Relaxed structures from a DFT study of the ligand transfer F* + SiHCl(CH3)2 → Cl* + SiHF(CH3)2, which hands Cl to a top La atom (originally bonded to 9 F) on LaF3(0001)

They can include metastable forms and reference structures, such as a clean host or a free molecule. Learned potentials proposed many of the starting structures, and made any amorphous part.

A slab (C2ClF81H7La27Si), relaxed in r2SCAN+rVV10 with the first 24 atoms held:
119
Lattice="12.3864 0 0 6.1932 10.727 0 0 0 27.5" pbc="T T F"
F 9.851 0.834 6.003
F 6.738 0.966 6.004
F 1.99 1.778 6.003
F 3.66 4.408 6.004
F 12.938 4.535 6
F 8.18 5.353 6.004
F 9.845 7.982 6
F 6.738 8.114 6.003
F 14.376 8.937 6
F 10.323 3.577 6.57
F 16.513 7.152 6.57
F 10.322 10.725 6.57
F 0 0 7.025
F 6.193 3.575 7.03
F 12.386 7.151 7.018
La 8.314 2.275 7.205
La 4.007 2.389 7.205
La 12.455 2.486 7.204
La 14.505 5.848 7.205
La 10.198 5.968 7.205
La 6.259 6.062 7.205
La 8.312 9.424 7.204
La 16.392 9.543 7.204
La 12.455 9.638 7.205
F 14.451 3.583 8.002
F 8.264 7.149 8.008
F 14.444 10.722 8.008
F 2.252 0.898 8.42
F 5.831 1.155 8.428
F 10.484 1.507 8.409
F 8.48 4.47 8.424
F 12.03 4.731 8.41
F 4.273 5.099 8.415
F 14.654 8.047 8.412
F 5.844 8.325 8.396
F 10.474 8.673 8.405
F 8.149 2.103 9.6
F 12.677 2.425 9.617
F 3.929 2.627 9.601
F 14.291 5.73 9.622
F 6.488 5.993 9.584
F 10.231 6.208 9.612
F 8.148 9.276 9.604
F 12.651 9.5 9.626
F 16.349 9.761 9.608
F 4.122 0.027 10.403
F 10.312 3.555 10.416
F 4.147 7.146 10.382
F 6.184 3.571 10.702
F 6.197 10.724 10.743
La 6.208 1.157 10.849
La 10.278 1.197 10.835
La 12.366 4.719 10.845
La 4.09 4.781 10.828
La 8.283 4.783 10.849
La 6.211 8.297 10.804
La 14.509 8.347 10.842
La 10.294 8.387 10.826
La 2.088 1.23 10.855
F 12.393 7.155 10.981
F 8.292 7.145 11.233
F 14.443 3.599 11.312
F 14.43 10.697 11.266
F 5.946 5.899 12.026
F 4.293 2.185 12.055
F 12.125 2.346 12.092
F 8.307 2.633 12.066
F 10.422 5.644 12.075
F 14.686 6.199 12.081
F 16.685 9.286 12.077
F 12.041 9.623 12.097
F 8.403 9.796 12.078
F 9.901 0.86 13.179
F 6.702 8.121 13.151
F 6.455 1.206 13.324
F 2.01 1.651 13.295
F 4.042 4.539 13.288
F 12.705 4.812 13.287
F 8.118 5.05 13.288
F 10.156 8.034 13.275
F 14.262 8.611 13.286
F 10.356 3.475 13.711
F 4.198 7.237 13.7
F 3.993 0.022 13.79
F 6.212 10.708 14.135
La 4.119 2.341 14.441
La 6.148 6.059 14.432
La 8.383 2.358 14.52
La 12.414 2.464 14.511
La 10.333 5.775 14.47
La 14.621 6.068 14.472
La 8.286 9.386 14.476
La 16.453 9.547 14.491
La 12.222 9.625 14.477
F 6.212 3.591 14.721
F 12.405 7.158 14.784
F 2.145 3.71 15.042
F 8.304 7.049 15.121
F 14.345 10.685 15.1
F 5.914 8.354 15.536
F 10.506 1.405 15.561
F 5.513 0.922 15.717
F 8.85 4.367 15.693
F 11.849 4.451 15.725
F 4.26 5.47 15.71
F 15.04 8.029 15.73
F 10.335 8.911 15.712
Cl 2.074 0.947 16.294
F 7.661 2.081 16.973
H 5.285 3.625 17.466
H 4.329 2.137 17.691
H 11.83 10.312 17.821
C 5.136 2.747 18.101
H 13.583 10.14 18.079
Si 6.702 1.765 18.266
C 12.68 10.659 18.411
H 4.807 3.115 19.075
H 7.522 2.281 19.389
H 12.508 10.377 19.452

A slab (C2ClF81H7La27Si), relaxed in r2SCAN+rVV10 with the first 24 atoms held:
119
Lattice="12.3864 0 0 6.1932 10.727 0 0 0 27.5" pbc="T T F"
F 9.851 0.834 6.003
F 6.738 0.966 6.004
F 1.99 1.778 6.003
F 3.66 4.408 6.004
F 12.938 4.535 6
F 8.18 5.353 6.004
F 9.845 7.982 6
F 6.738 8.114 6.003
F 14.376 8.937 6
F 10.323 3.577 6.57
F 16.513 7.152 6.57
F 10.322 10.725 6.57
F 0 0 7.025
F 6.193 3.575 7.03
F 12.386 7.151 7.018
La 8.314 2.275 7.205
La 4.007 2.389 7.205
La 12.455 2.486 7.204
La 14.505 5.848 7.205
La 10.198 5.968 7.205
La 6.259 6.062 7.205
La 8.312 9.424 7.204
La 16.392 9.543 7.204
La 12.455 9.638 7.205
F 2.059 3.569 8.008
F 8.253 7.159 8.011
F 14.458 10.724 8.003
F 2.277 0.893 8.408
F 5.843 1.17 8.427
F 10.47 1.524 8.411
F 8.451 4.47 8.407
F 12.022 4.725 8.419
F 4.285 5.082 8.395
F 14.661 8.054 8.419
F 5.833 8.312 8.414
F 10.473 8.673 8.422
F 8.146 2.112 9.617
F 12.65 2.34 9.612
F 3.958 2.614 9.606
F 14.331 5.683 9.581
F 6.467 5.982 9.603
F 10.14 6.195 9.596
F 8.097 9.326 9.63
F 12.696 9.578 9.607
F 16.399 9.792 9.62
F 10.31 3.593 10.408
F 16.5 7.142 10.383
F 10.354 10.723 10.395
F 6.187 3.567 10.75
F 12.388 7.155 10.718
La 2.122 1.195 10.831
La 10.295 1.234 10.843
La 12.392 4.729 10.839
La 4.085 4.779 10.799
La 8.28 4.798 10.822
La 6.17 8.29 10.839
La 10.293 8.359 10.846
La 14.478 8.372 10.84
La 6.218 1.144 10.872
F 6.197 10.718 10.986
F 14.433 3.552 11.234
F 8.248 7.183 11.254
F 14.481 10.721 11.32
F 14.528 6.198 12.017
F 4.279 2.109 12.087
F 12.071 2.462 12.072
F 8.356 2.624 12.085
F 10.504 5.776 12.052
F 5.905 5.937 12.066
F 16.603 9.216 12.078
F 12.136 9.491 12.071
F 8.526 9.805 12.112
F 3.689 4.438 13.149
F 8.182 5.289 13.166
F 10.221 0.901 13.283
F 6.611 1.01 13.311
F 1.88 1.515 13.275
F 12.681 4.758 13.295
F 10.194 8.095 13.303
F 6.54 8.376 13.277
F 14.298 8.508 13.324
F 10.225 3.591 13.684
F 4.195 7.054 13.67
F 4.218 0.102 13.843
F 6.173 3.583 14.124
La 14.574 5.964 14.411
La 8.314 2.32 14.501
La 3.981 2.438 14.48
La 12.224 2.477 14.471
La 10.244 5.861 14.453
La 6.239 6.01 14.482
La 16.546 9.343 14.464
La 8.422 9.622 14.502
La 12.344 9.557 14.512
F 12.388 7.107 14.714
F 6.196 10.722 14.784
F 14.544 10.598 15.021
F 14.327 3.612 15.124
F 8.299 7.226 15.103
F 4.28 5.023 15.536
F 8.393 4.504 15.551
F 2.53 0.921 15.706
F 10.324 1.828 15.722
F 11.678 4.489 15.713
F 15.124 7.832 15.721
F 5.672 8.008 15.714
F 10.375 8.978 15.72
Cl 5.996 1.382 16.306
F 13.005 9.007 16.958
H 15.267 9.869 17.614
H 15.109 6.923 18.052
Si 14.091 9.163 18.176
C 14.506 7.466 18.779
H 6.757 0.434 19.04
H 13.597 6.894 18.985
C 13.251 10.198 19.455
H 15.073 7.528 19.711
H 12.358 9.699 19.837
H 13.921 10.382 20.298

A slab (ClF80La27), relaxed in r2SCAN+rVV10 with the first 24 atoms held:
108
Lattice="12.3864 0 0 6.1932 10.727 0 0 0 27.5" pbc="T T F"
F 9.851 0.834 6.003
F 6.738 0.966 6.004
F 1.99 1.778 6.003
F 3.66 4.408 6.004
F 12.938 4.535 6
F 8.18 5.353 6.004
F 9.845 7.982 6
F 6.738 8.114 6.003
F 14.376 8.937 6
F 10.323 3.577 6.57
F 16.513 7.152 6.57
F 10.322 10.725 6.57
F 0 0 7.025
F 6.193 3.575 7.03
F 12.386 7.151 7.018
La 8.314 2.275 7.205
La 4.007 2.389 7.205
La 12.455 2.486 7.204
La 14.505 5.848 7.205
La 10.198 5.968 7.205
La 6.259 6.062 7.205
La 8.312 9.424 7.204
La 16.392 9.543 7.204
La 12.455 9.638 7.205
F 14.451 3.582 8.003
F 8.264 7.148 8.008
F 14.445 10.723 8.009
F 2.254 0.899 8.421
F 5.831 1.154 8.422
F 10.484 1.506 8.405
F 8.479 4.472 8.423
F 12.03 4.732 8.41
F 4.274 5.099 8.415
F 14.652 8.049 8.414
F 5.844 8.324 8.397
F 10.475 8.673 8.406
F 8.147 2.107 9.597
F 12.674 2.424 9.616
F 3.937 2.626 9.604
F 14.293 5.729 9.621
F 6.488 5.992 9.585
F 10.226 6.208 9.612
F 8.148 9.274 9.606
F 12.649 9.507 9.63
F 16.352 9.761 9.606
F 4.119 0.026 10.399
F 10.314 3.558 10.414
F 4.146 7.147 10.384
F 6.189 3.571 10.716
F 6.201 10.724 10.74
La 6.201 1.153 10.841
La 10.286 1.198 10.824
La 12.367 4.722 10.845
La 4.092 4.782 10.831
La 8.286 4.791 10.843
La 6.209 8.297 10.806
La 10.294 8.388 10.833
La 14.509 8.353 10.845
La 2.09 1.232 10.86
F 12.394 7.158 10.972
F 8.289 7.147 11.232
F 14.445 3.602 11.309
F 14.431 10.705 11.256
F 5.951 5.903 12.027
F 4.294 2.178 12.063
F 12.129 2.342 12.088
F 8.323 2.635 12.056
F 10.421 5.652 12.076
F 14.682 6.206 12.082
F 16.689 9.291 12.077
F 12.03 9.621 12.113
F 8.408 9.805 12.087
F 9.904 0.86 13.169
F 6.705 8.121 13.153
F 6.472 1.202 13.302
F 2.013 1.655 13.294
F 4.046 4.539 13.286
F 12.706 4.811 13.281
F 8.121 5.034 13.298
F 10.124 8.024 13.272
F 14.266 8.648 13.286
F 10.362 3.485 13.687
F 4.19 7.244 13.695
F 4.002 0.027 13.818
F 6.206 10.712 14.143
La 6.134 6.061 14.435
La 4.122 2.342 14.46
La 8.386 2.365 14.46
La 12.419 2.468 14.51
La 10.324 5.777 14.473
La 14.611 6.072 14.471
La 8.287 9.383 14.485
La 16.449 9.55 14.494
La 12.232 9.647 14.504
F 6.223 3.591 14.715
F 12.396 7.165 14.755
F 14.527 3.717 15.037
F 8.165 0.003 15.124
F 8.295 7.029 15.134
F 10.486 1.442 15.549
F 5.905 8.351 15.532
F 5.583 0.975 15.714
F 8.853 4.294 15.707
F 11.845 4.462 15.715
F 4.244 5.476 15.699
F 15.019 8.043 15.716
F 10.337 8.893 15.698
Cl 2.075 0.956 16.281
